Computed values

Q: What does RPBE//rev-vdW-DF2 give for SiH2F2 adsorbed on the Mo(111) surface (remark: the same calculation in rev-vdW-DF2 missed its lab check on binding energies; some starts fell apart, so it may be short-lived)?
A: The harmonic free energy of adsorption at 10 Pa and 200 °C is 0.32 eV, the harmonic free energy of adsorption at 10 Pa and 300 °C is 0.57 eV and the harmonic free energy of adsorption at 10 Pa and 400 °C is 0.81 eV.

Task: estimate the r²SCAN+rVV10 result for an adatom of I on free-standing monolayer 2H-WS2 (remark: such values missed their lab check).
Answer: (0/+1) thermodynamic transition level above the valence band edge -0.12 eV, (0/+1) thermodynamic transition level below the conduction band edge 2.09 eV, vacuum-referenced (+1/0) charge transition level -6.07 eV, (−1/0) thermodynamic transition level above the valence band edge 1.41 eV, (−1/0) thermodynamic transition level below the conduction band edge 0.57 eV and vacuum-referenced (0/-1) charge transition level -4.54 eV

Q: What does scalar-relativistic CCSD(T) give for a single gas-phase pair of neutral B and As atoms (lowest electronic state found, head-on collision, by centre-of-mass energy) (remark: not checked against measurements)?
A: The distance of closest approach at 1000 eV is 0.3459 Å and the distance of closest approach at 3000 eV is 0.2081 Å.

Q: What does PBEsol on HSE06 geometries give for a nitrogen substitutional on oxygen adjacent to a vacancy on the oxygen sublattice in argutite (GeO2) (charge +2, spin 1/2, about C2v symmetry, nucleus: Ge with 4 O at 1.76 to 1.88 Å and 1 N at 1.86 Å, 1.86 Å from the atom with the most spin, mean of 2 alike)?
A: The germanium-73 quadrupole coupling constant (QCC) is 42.4 MHz and the Voronoi atomic spin population ρ is -0.009 electrons.

Task: estimate the HISS result for chlorine in an interstitial position in Si (net spin 0 μB at charge +1 and 1 μB at charge 0) (remark: depends on the cell's size; this method missed its lab check).
Answer: (0/+1) thermodynamic transition level above the valence band edge 1.37 eV and (0/+1) thermodynamic transition level below the conduction band edge 0.05 eV

Q: What does LAK on r²SCAN geometries give for an O atom (bonded to 1 In, 1 Ga and 1 Zn; to 2 In, 1 Ga and 1 Zn without the defect; 3.15 Å from the defect) at an O vacancy (charge 0; the missing O was bonded to 2 In, 1 Ga and 1 Zn; nearest metals Ga at 1.3 Å, In at 2.0 Å, In at 2.4 Å, Zn at 2.5 Å and In at 3.5 Å) in amorphous In-Ga-Zn-O (In:Ga:Zn = 4:1:1) (remark: such values missed their lab check; a learned potential made the glass)?
A: The ¹⁷O quadrupole coupling constant (C_Q) is 3.64 MHz.

Task: estimate the r²SCAN result for an O vacancy (charge +1; the missing O was bonded to 3 In; nearest metals In at 2.0 Å, In at 2.1 Å, In at 2.3 Å, In at 3.3 Å and Ga at 3.6 Å) in amorphous In-Ga-Zn-O (In:Ga:Zn = 3:1:1) (remark: not checked against measurements; a learned potential made the glass; it may ionize in a larger cell; this form is never the stable one in HSE06).
Answer: standard deviation of the complete electron paramagnetic resonance line shape from hyperfine coupling to indium, gallium and hydrogen nuclei 175.0 mT, rms width of the whole ESR spectrum from In, Ga and H hyperfine coupling with the dominant nucleus omitted 123.5 mT and spin participation ratio (as a fraction of a cell of about 170 atoms) 0.148

Q: What does PBEsol on r²SCAN+rVV10 geometries give for TiO2 with a rutile-type crystal structure ((111) film strained 25% of the way to the lattice of IrO2, space group C2/m, the ideal rutile cell's axes a ≤ b) (remark: not checked against measurements; its symmetry isn't settled)?
A: The a-axis Born effective charge averaged over the Ti atoms is 6.28 e, the avg. Ti Born effective charge (BEC, bb component) is 6.28 e, the mean titanium Born dynamical charge along c is 7.61 e, the a-axis Born effective charge averaged over the O atoms is -3.14 e, the avg. O Born effective charge (BEC, bb component) is -3.14 e and the mean oxygen Born dynamical charge along c is -3.81 e.

Q: What does DD-RSH-CAM give for tantalum in an interstitial position in ZnInGaO4 (R3m, #160) (remark: the guest may have taken a host atom's site; this charge state isn't settled)?
A: The d_min(Ta–O), q = +5 is 1.92 Å.

Task: estimate the transition-state theory on HSE06-D3(BJ)//r²SCAN+rVV10 result for MoOF4 adsorbed on amorphous TiO2 with 4.1 OH per nm² (1.46 nm² cell, gas at 10 Pa) (remark: not checked against measurements; one patch of a glass that a learned potential made).
Answer: log10 θeq of the intact molecule at 250 °C, neglecting reactions -1.8

Task: estimate the r²SCAN with HSE06 band edges result for Pd on Zr's site in ZrO2 (Pca21) (remark: a lower state may be missing; the carriers may be the host's own; a charge may not be stable).
Answer: highest stable defect charge state 2 e

Task: estimate the r²SCAN+rVV10 result for the reaction Mg-O + HF → Mg-F + H-O of one molecule with one Mg-O bond in amorphous MgSiO3 (at one 2.03 Å bond picked as typical, with the attacked Mg bonded to 5 O, and the leaving O to 1 Si and 2 Mg at angles of 121° and 124° to the bond) (remark: a learned potential made the glass).
Answer: calculated electronic gap of the cell at k = 0 before the gas molecule enters 4.24 eV

Task: estimate the r²SCAN ΔSCF on r²SCAN+rVV10 geometries result for an O atom (bonded to C, and to Si of the surface) of intact adsorbed acetone on dehydrated amorphous SiO2 with strained, exposed Si sites and 1.4 free OH/nm² (coverage 0.69 per nm²) (remark: not checked against measurements; one small patch, and a learned potential made the glass; the surface is metastable, as it has a lower form; at best metastable, as a reacted form is lower; less sure, as electrons probably drifted into a level that the hole pulls down).
Answer: core-level O 1s binding-energy shift (relative to O bonded to C in gaseous acetone) 2.55 eV and final-state (screening) part of the O 1s shift (relative to O bonded to C in gaseous acetone) -1.05 eV

Q: What does PBEsol ΔSCF on r²SCAN+rVV10 geometries give for a surface Ti atom (bonded to H and 8 Si; level with the adsorbate-free surface's top heavy atom) beside reacted Ta(NtBu)(NEt2)3 (split into C12H29N3Ta (on Si and Ti) and C4H10N (on Si and Ti)) on bare C54-TiSi2(001) (coverage 0.64 per nm²) (remark: its lab check passed, but had no case like this; the thin slab distorts; the surface is metastable, as it has a lower form; other products may be lower)?
A: The Ti 2p3/2 binding energy shift relative to the substrate peak is 0.41 eV.

Q: What does r²SCAN ΔSCF on r²SCAN+rVV10 geometries give for a C atom (bonded to 3 H and N; one of 4 alike) of intact adsorbed SiH2(NMe2)2 on bare NiSi(010), in the setting Pnma, whose b is the shortest axis (coverage 0.89 per nm²) (remark: its lab check passed, but had no case like this; the thin slab distorts; the surface is metastable, as it has a lower form; the hole is probably overscreened in this small cell; a charge-transfer final state, so the main line may lie higher)?
A: The C 1s BE (vs. EF, one-point calibration to experiment) is 286.54 eV.

Task: estimate the ωB97M-V/C-PCM//B3LYP-D4 result for OH⁻-induced Si–Si cleavage of Si(OH)F2-SiH3 in water (cluster model for Si) (3 further explicit waters, etchant at 1 mol/L, associative path) (remark: this method missed its lab check).
Answer: maximum Gibbs energy rise from the reactants or any minimum to a later transition state at 25 °C 45.7 kJ/mol and lg(k/s⁻¹) per bond from Eyring theory at 25 °C and c(etchant) = 1 mol/L 4.8

Q: What does ωB97X-D3(BJ) give for gaseous C5F10O⁻ (doublet, anion of: perfluoro(3-methyl-2-butanone))?
A: The minimum Hirshfeld atomic charge q(F) is -0.14 e, the most positive Hirshfeld charge on a single F atom is -0.07 e, the minimum Hirshfeld atomic charge q(C) is -0.14 e, the most positive Hirshfeld charge on a single C atom is 0.18 e, the Hirshfeld atomic charge of O is -0.38 e and the lowest integrated spin density on a single F atom (Hirshfeld partitioning) is 0.00.

Task: estimate the LDA on rescaled PBEsol geometries result for the [1-210]-oriented step edge, as found on vicinal surfaces inclined toward (10-10), on the (10-11) face of Ru (P63/mmc, #194) (unreconstructed, terrace ending in a close pair of planes, one layer high, from the vicinal (40-43) surface with terraces 18.2 Å wide, second lowest-energy edge termination in PBEsol, whose least coordinated atom is Ru with 6 neighbours) (remark: the same calculation in r2SCAN+rVV10 missed its lab check; depends on the convention for the terraces' area, here their perpendicular projection).
Answer: energy to form one repeat length of step edge 855 meV and ledge energy per unit length 319.5 meV/Å

Task: estimate the rev-vdW-DF2 result for the sublimation 1/2 Al2(C12H26N2O2)2(Me)2(s) → AlC13H29N2O2(g) (C12H26N2O2 has SMILES CN(C)CCN(CC(C)(C)[O-])CC(C)(C)[O-]) (molecular crystal, space group P21/c, 2 formula units per primitive cell) (remark: this method missed its lab check on differences between like compounds; this functional's sublimation energies depend on the pseudopotentials).
Answer: static sublimation energy without vibrational contributions 180.4 kJ/mol and enthalpy of sublimation at 298 K, estimated as the static sublimation energy minus 2RT 175.4 kJ/mol

Task: estimate the r²SCAN result for an O atom (bonded to 1 In and 2 Zn at 1.88 to 2.14 Å) in amorphous In-Ga-Zn oxide (In:Ga:Zn = 3:1:2) (defect-free, quenched sample 2) (remark: such values missed their lab check; a learned potential made the glass; the sign means little, as η is near 1).
Answer: ¹⁷O quadrupole coupling constant (C_Q) -1.71 MHz and quadrupolar asymmetry 0.91

Q: What does RPBE//rev-vdW-DF2 give for the decomposition of Al(N(CH3)2)2F* to Al(N(CH3)2)F* and N(CH3)2* on the Al/Co-terminated (110) surface of CoAl (remark: this method puts whole depositions too far uphill)?
A: The energy change of the surface reaction, each species adsorbed on its own is 0.19 eV.

Task: estimate the r²SCAN+rVV10 with PBEsol's Born charges and ε∞ result for rutile TiO2 with 1 Sn for Ti in 8 formula units ((110) film clamped to the lattice of MoO2, space group Cm, the ideal rutile cell's axes a ≤ b, single domain at 0 K and fixed strain) (remark: this method missed its lab check; the cell is polar, so this may be a frozen ferroelectric's response; undoped rutile TiO2 comes out much too soft).
Answer: lowest principal static k-value 28.1, intermediate principal value of the static permittivity tensor 67.2 and largest principal static dielectric constant 73.6

Q: What does r²SCAN+rVV10 give for the ferroelectric orthorhombic phase of HfO2 with 6.25% Ce on cation sites, the dopants filling neighbouring cation layers perpendicular to [010] one after another (stress-free, Hf30Ce2O64 cell)?
A: The ρ is 10.285 g/cm3 and the effective infrared-active mode frequency is 303 cm⁻¹.

Q: What does DD-PBE0 give for O2 as a molecular interstitial in an amorphous oxide with cation composition In:Zn = 2:1 (mean over sites beside voids, Fermi level at the conduction band minimum, against O2 gas) (remark: a learned potential made the glass; not checked against measurements, and a related check on crystals missed; without dispersion)?
A: The formation energy in charge state 0 is 1.35 eV, the formation energy in charge state -1 is 0.45 eV and the formation energy in charge state -2 is -0.10 eV.

Q: What does a collision-limit estimate on ωB97M-V//PBE0-D3(BJ) give for the gas-phase reaction InH2 → InH + H (remark: not checked against measurements)?
A: The upper-limit estimate of log10(k∞ / s⁻¹) at T = 200 °C is -1.0, the upper-limit estimate of log10(k∞ / s⁻¹) at T = 300 °C is 1.8 and the upper-limit estimate of log10(k∞ / s⁻¹) at T = 400 °C is 3.8.

Task: estimate the LAK on r²SCAN geometries result for an O atom (bonded to 1 In and 3 Zn; 3.22 Å from the defect) at interstitial H (charge +1; as a hydroxyl; nearest metals Ga at 2.5 Å, Zn at 2.5 Å, Zn at 2.5 Å, Zn at 2.6 Å and Zn at 2.9 Å) in amorphous In-Ga-Zn-O (In:Ga:Zn = 1:1:4) (remark: such values missed their lab check; a learned potential made the glass).
Answer: ¹⁷O quadrupole coupling constant (C_Q) 1.89 MHz

Task: estimate the rev-vdW-DF2 result for the Al(CH3CH(CH2)CH3)F2 adspecies on (110)-oriented, aluminum-terminated gamma TiAl (remark: this method missed its lab check on binding energies).
Answer: harmonic free energy of adsorption at 10 Pa and 200 °C -0.65 eV, harmonic free energy of adsorption at 10 Pa and 300 °C -0.37 eV and harmonic free energy of adsorption at 10 Pa and 400 °C -0.09 eV

Q: What does detailed balance with unit sticking on rev-vdW-DF2 give for BH3 adsorbed on the W(110) surface (remark: this method missed its lab check on binding energies)?
A: The base-10 logarithm of the desorption rate constant in s⁻¹ at 200 °C is -16.4, the base-10 logarithm of the desorption rate constant in s⁻¹ at 300 °C is -10.6 and the base-10 logarithm of the desorption rate constant in s⁻¹ at 400 °C is -6.5.

Task: estimate the DFT-LDA result for P42/nmc Si:HfO2 (12.5% Si on the cation sublattice, dopants filling adjacent (100) cation planes in sequence, indexed in the polar-phase cell) (stress-free, Hf28Si4O64 cell) (remark: the same calculation in r2SCAN+rVV10 missed its lab check; the tetragonal cell is distorted, and is tetragonal only on average).
Answer: energy difference from the polar Pca2_1 phase, E − E(Pca2_1) -13.6 meV per formula unit

Task: estimate the rev-vdW-DF2 result for PF3 adsorbed on the Pt(111) surface (remark: this method missed its lab check on binding energies).
Answer: harmonic free energy of adsorption at 10 Pa and 200 °C -0.45 eV, harmonic free energy of adsorption at 10 Pa and 300 °C -0.20 eV and harmonic free energy of adsorption at 10 Pa and 400 °C 0.05 eV

Q: What does HSE give for As_S defect in a free-standing 1T-HfS2 monolayer (remark: such sites, shapes and spins missed their lab check)?
A: The total spin magnetization for charge state +2 is 1 Bohr magnetons, the shortest As–S bond length, charge state +2 is 2.30 Å, the Bader (QTAIM) charge of the As atom, q = +2 is -0.03 e, the total spin magnetization for charge state +1 is 0.0 Bohr magnetons, the shortest As–S bond length, charge state +1 is 2.32 Å and the Bader (QTAIM) charge of the As atom, q = +1 is -0.53 e.

Task: estimate the r²SCAN on r²SCAN+rVV10 geometries result for the reaction Si-N + HF → Si-F + H-N of one molecule with one Si-N bond in Si28B24N54C8H10 model of amorphous SiBCN with 8 at.% hydrogen (mean over 3 typical bonds) (remark: the same calculation in r2SCAN+rVV10 missed its lab check on reaction energies; the glass is a bond-switching model; this glass's gap and easiest reactions may be those of defects; many such bonds gave no path; at some sites the attacked bond doesn't fully break).
Answer: reaction energy ΔE referenced to the isolated molecule and the bare glass, negative if favorable -0.07 eV